First-principles data

Calculations on GeSeTe in P1 with HSE06+D3(BJ) yield a calculated lowest direct band-gap energy E_dir of 0.694 eV.

Calculations on Bi2GaS4I in C2/m (on the lattice of Bi2InS4I) with HSE06 yield a calculated lowest direct band-gap energy E_dir of 2.003 eV.

With r2SCAN, we obtain for Rb3CsAg2Bi2 in Pm a calculated lowest direct band-gap energy E_dir of 1.119 eV.

With HSE06+D3, we obtain for tetrafluorogermane in C2/c a calculated lowest direct band-gap energy E_dir of 8.344 eV.

With B3PW91, we obtain for MgZn2SSe2 in Imm2 a calculated lowest direct band-gap energy E_dir of 3.117 eV.

With HSE06, we obtain for Mg2ScBiO6 in R3 a calculated lowest direct band-gap energy E_dir of 3.822 eV and a directional harmonic mean hole mass ⟨1/m_h*⟩⁻¹ of 2.230 m_e.

With HSE06+D3(BJ), we obtain for oxammite (C2H10N2O5) (at 8 GPa) a calculated lowest direct band-gap energy E_dir of 4.924 eV.

Calculations on V2Se5 in Pmmn with rVV10 (remark: doubtful: the gap is so narrow that the bands may be crossed or inverted) yield a calculated lowest direct band-gap energy E_dir of 0.305 eV.

Calculations on C2H6Zn in P21/c (at 3 GPa) with rMGGAC yield a calculated lowest direct band-gap energy E_dir of 5.100 eV.

Calculations on CrOBrCl3 in P1 with r2SCAN0 (remark: doubtful: a missing or small moment may come from starting with too little spin, or none) yield a calculated lowest direct band-gap energy E_dir of 1.254 eV.

With HSE06, we obtain for Ge5SSe2Te2 in R-3m (at 4 GPa) (remark: doubtful: the k-points may have missed a band edge, or a crossing of bands) a calculated lowest direct band-gap energy E_dir of 0.262 eV.

Calculations on CuAgB2Se4 in I-4 with HSE06 yield a calculated lowest direct band-gap energy E_dir of 2.659 eV.